Crystal & Space group & Case & Theory & Energy of formation [eV per atom] \\
\hline
ZrVSbO7 & Pnma & - & r2SCAN+rVV10 & -2.56 \\
Ag2IrWO6 & P-1 & - & r²SCAN & -1.22 \\
Sr3Nb2CS4 & P2/c & - & r²SCAN & -1.79 \\
NpBN & Cmcm & no spin & r²SCAN & -0.83 \\